DFT results

CaAgSeF (space group P4/nmm) was studied in r2SCAN shifted to the HSE06 gap, where its refractive index at 589 nm (across c) equals 2.70 and its refractive index at 589 nm (along c) equals 2.55.
Within DFT (r2SCAN), ordered BaAg₂Ga₁.₅Al₀.₅ (space group P4̄m2) is found to have a field gradient Vzz (Ba) of -0.64 ×10²¹ V/m², a field gradient's asymmetry (Ba) of 0.15, a quadrupole coupling size (Ba) of 3.64 MHz, a highest NQR line (Ba) of 1.83 MHz, a field gradient Vzz (Al) of -1.51 ×10²¹ V/m² and a field gradient's asymmetry (Al) of 0.00.
Ca3 Pd8 Sb1 (space group R3m) was studied in DFT (r2SCAN), where its unscreened plasma energy of free electrons equals 2.89 eV, its least unscreened plasma energy over polarisations equals 2.47 eV, its lowest plasmon equals 9.10 eV, its plasmonic quality −ε1/ε2 at 633 nm equals 0.26, its sunlight absorbed by an opaque piece equals 42 % and its daylight through a 10 nm film equals 28 %.
Within r2SCAN+rVV10, potassium tetraselenoantimonate (K₃SbSe₄) (space group R3c) is found to have an electron mass (in the ab plane) of 0.78 m_e and an electron mass (along c) of 0.75 m_e.
Within r2SCAN+rVV10, Tl2CaUTe4 (space group P2/m) is found to have an energy of formation of -0.99 eV per atom.
Within DFT (r2SCAN), Ir2 Ni8 Zn1 (space group C2/m) is found to have a states at Fermi level with spin-orbit coupling of 0.99 per eV per atom and a cohesive energy with spin-orbit coupling of 4.65 eV/atom.
Co2 In5 Zn1 (space group P4₂/m) was studied in DFT (r2SCAN), where its field gradient Vzz (Co) equals 1.32 ×10²¹ V/m², its field gradient's asymmetry (Co) equals 0.34, its quadrupole coupling size (Co) equals 13.4 MHz, its highest NQR line (Co) equals 2.83 MHz, its field gradient Vzz (Zn) equals -10.6 ×10²¹ V/m² and its field gradient's asymmetry (Zn) equals 0.12.
AgWAsO6 (space group P-31c) was studied in DFT (r2SCAN), where its calculated least direct gap with spin-orbit coupling equals 0.61 eV.